Computed values

Calculations on InGeS3 (C2/m) (-3% biaxial strain in the (001) plane) with r²SCAN+D3(BJ) yield a lowest ω_opt(Γ) (< 0 if imaginary) of 27.42 cm^-1. Calculations on WRu3Al2 (P4/mmm) (biaxial ε_∥ = +1%, (100) plane) with GGA-PBEsol (remark: without LO-TO splitting) yield a top zone-centre optical mode of 353 cm^-1. Calculations on Cr3N (P6322) (biaxial ε_∥ = -4.5%, (0001) plane) with GGA-PBEsol yield a lowest ω_opt(Γ) (< 0 if imaginary) of 148.2 cm^-1. With r²SCAN, we obtain for Au2SbAsS4 (P1) (biaxial ε_∥ = -2%, (010) plane) a cell volume per atom of 26 A^3/atom. With MS-PBEl, we obtain for D1a WNi4 a D(E) averaged from about 0.2 eV below to about 0.2 eV above E_F of 0.919 states/eV per atom. Calculations on NiAg3 (I4/mmm) with GGA-PBEsol yield a D(E) averaged from about 0.2 eV below to about 0.2 eV above E_F of 0.503 states/eV per atom, a ⟨v_F⟩ of 5.588 10⁵ m/s, a polarization-averaged intraband plasma energy of 5.648 eV, an intraband plasma energy for polarisation parallel to the basal plane of 5.550 eV, a free-carrier plasma energy in the c direction of 5.841 eV and a bulk resistivity × MFP, directional mean of 10.11 10⁻¹⁶ Ω m². With HSE, we obtain for KLiBe2As2 (P-3m1) (cell parameters taken from KLiBe2P2) a calculated bandgap energy of 1.8 eV. Calculations on Hf2PdTe6 (R-3) with PBEsol+DMFT yield a largest long-lived d-shell local moment in the paramagnetic state of 0.040 μB, a largest instantaneous d-shell magnetic moment of 0.834 μB and a m*/m_band of 1.015. Calculations on Ta4RhCu (Cmmm) with HSE03+SOC yield a cell volume per atom of 17 A^3/atom. Calculations on Ti6Nb4CoPd (I4/mmm) with MS0 yield a D(E) averaged from about 0.4 eV below to about 0.4 eV above E_F of 1.269 states/eV per atom. With GGA-PBEsol, we obtain for Cs2KLa3TeSe5 (Cm) a Hill shear modulus of 17.57 GPa, a polycrystalline Young's modulus (Hill) of 44.59 GPa, a highest Γ-point phonon frequency of the simulation cell of 159.6 cm^-1, an enthalpy of mixing ΔH_mix from the C2/m end members Cs2KLa3Te6 and Cs2KLa3Se6 of 4.572 meV per atom, a VRH Poisson's ratio of 0.269 and a longitudinal wave velocity of the polycrystalline aggregate of 3.366 km/s. Calculations on BaMgAl (I4/mmm) (uniaxial [110] strain of +2%) with GGA-PBEsol yield a D(E) averaged from about 0.2 eV below to about 0.2 eV above E_F of 0.706 states/eV per atom, a total energy per atom referenced to zero strain of 1.696 meV per atom and a uniaxial stress (tension positive) of 0.854 GPa.